DFT results

- surface-bound cyclohexa-1,3-diene on the (321) facet of Mo, chd: 1,3-cyclohexadiene: rev-vdW-DF2 shortest interfacial C–Mo bond, adsorbate C to surface Mo 2.32 Å, shortest interfacial H–Mo bond, adsorbate H to surface Mo 2.12 Å, longest carbon-carbon bond length in the adsorbate 1.55 Å